| Compound | Symmetry | System | Method | Remark | Transition level above valence band (+1/0) [eV] |
|---|---|---|---|---|---|
| ZnInGaO4 | R3m | Sn on Ga's site | r2SCAN with HSE06 band edges | further charges may be stable | 2.98 |